DFT results

Compound, Symmetry, Functional, Result
GeLa4Sb2Te, P2/m, r2SCAN+rVV10, average Bader volume of La 24.5 Å^3; average Bader volume of Ge 39.5 Å^3; average Bader volume of Sb 44.2 Å^3; average Bader volume of Te 42.5 Å^3
Ir4Ta3W, Pmmm, r2SCAN meta-GGA, E_form -0.58 eV atom⁻¹
PdTi2V2, I4/mmm, r2SCAN meta-GGA, mean Bader charge on titanium atoms 0.98 e; mean Bader charge on vanadium atoms -0.25 e; mean Bader charge on palladium atoms -1.47 e
Ba2Cu3, R-3m, r2SCAN meta-GGA, bare conduction-electron plasma energy E_p 3.41 eV; lowest unscreened intraband plasma energy over electric-field directions 3.34 eV; energy of the lowest-lying plasmon 6.94 eV; −Re(ε)/Im(ε) at a wavelength of 633 nm 0.35; fraction of incident sunlight absorbed by an opaque specimen 45 %; fraction of daylight transmitted by a 10-nm-thick film 48 %
Ir3RhSn4Sr2, P-4m2, r2SCAN meta-GGA, ρλ along the worst axis 68.4 ×10⁻¹⁶ Ω m²
AsCuO6Rh, Cc, r2SCAN+U, total magnetic moment per atom 0.00 Bohr magnetons per atom
indium hydroxide (In(OH)3), R-3, r2SCAN meta-GGA, m_e* 0.37 mₑ
MgFe2(PO4)2, C2/c, r2SCAN+U, onset of opposite-spin states below the top of the valence band 0.20 eV; onset of opposite-spin states above the bottom of the conduction band 0.65 eV
CFe2Pr2Si2, C2/m, r2SCAN meta-GGA, occupied C 2p band centre relative to E_F -3.48 eV
As2CdK4, R-3m, r2SCAN+rVV10, arsenic 4p occupation number per atom 4.7; normalized first moment of the occupied As 4p projected density of states about the VBM -0.75 eV
BaSr7MnTi7O24, R3m, r2SCAN+U, m_h* (ab plane) 1.9 mₑ; effective hole mass along the crystallographic c axis 1.9 mₑ
BiGePd6Sr2, C2/m, r2SCAN meta-GGA, "lightness in the CIE L*a*b* color space 77; CIELAB a* (+ red, − green) -1; CIE b* -1; C* (CIELAB color) 1"
C4HCl2NO2, P2_1/c, r2SCAN+rVV10, average Bader volume of C 7.1 Å^3; average Bader volume of H 2.3 Å^3; average Bader volume of O 18.3 Å^3; average Bader volume of N 14.5 Å^3; average Bader volume of Cl 28.5 Å^3
Au8Ca, I4/mmm, r2SCAN meta-GGA, density of states at the Fermi energy 0.33 per eV per atom
C2CrLaMn, I-4m2, r2SCAN meta-GGA, elastic tensor component C11 213 GPa; elastic tensor component C12 81.5 GPa; elastic tensor component C13 84.8 GPa; elastic tensor component C33 265 GPa; elastic tensor component C44 56.6 GPa; elastic tensor component C66 115 GPa
Fe2NiB2, P4/mbm, r2SCAN meta-GGA, iron electric field gradient (V_zz) 0.18 ×10²¹ V/m²; asymmetry parameter η of the Fe EFG tensor 0.96; nickel electric field gradient (V_zz) -2.62 ×10²¹ V/m²; asymmetry parameter η of the Ni EFG tensor 0.00; magnitude of the Ni quadrupole coupling constant 10.3 MHz; highest nuclear quadrupole resonance frequency of nickel 5.13 MHz
BiInLa4N, Cmcm, r2SCAN+rVV10, ρλ along the worst axis 50.8 ×10⁻¹⁶ Ω m²; spin polarisation of the current 0.0 %
LiBe2PH2, P21/m, r2SCAN meta-GGA, average Bader volume of Li 3.9 Å^3; average Bader volume of Be 2.0 Å^3; average Bader volume of P 37.6 Å^3; average Bader volume of H 12.4 Å^3
AsCl6CuTl2, Fm-3m, r2SCAN meta-GGA, theoretical band-gap energy 0.70 eV
FeMn2Na2O12P3, C2, r2SCAN+U, theoretical direct band gap 0.90 eV
Ag2CuSbTe4, I-42m, r2SCAN+rVV10, "mean ε2 over 800–2500 nm (interband only, no Drude term) 9.6"
LaNi2Ti2, I4/mmm, r2SCAN meta-GGA, cell volume per atom 18.2 A^3/atom
Ca3Pd4P4, Pmmm, r2SCAN meta-GGA, interband imaginary permittivity ε″ at 3 eV 8.8; interband imaginary permittivity ε″ at 5 eV 6.2
CuLaPt2, R-3m, r2SCAN meta-GGA, spectral reflectance R(λ) at 450 nm 53 %; spectral reflectance R(λ) at 550 nm 55 %; spectral reflectance R(λ) at 633 nm 57 %; spectral reflectance R(λ) at 650 nm 58 %